Calculated properties

An O atom (bonded to 1 In, 2 Ga and 1 Zn; 3.79 Å from the defect) at an O vacancy (charge +2; the missing O was bonded to 2 In and 1 Ga; nearest metals Ga at 2.1 Å, In at 2.4 Å, In at 2.8 Å, Ga at 3.5 Å and In at 3.8 Å) in amorphous InGaZnO4 quenched at 270 K/ps was studied in r2SCAN meta-GGA (remark: such values missed their lab check; a learned potential made the glass; includes a lasting rearrangement of the glass), where its ¹⁷O quadrupole coupling C_Q (eQV_zz/h) equals -2.49 MHz and its asymmetry η_Q of the quadrupole coupling tensor equals 0.54.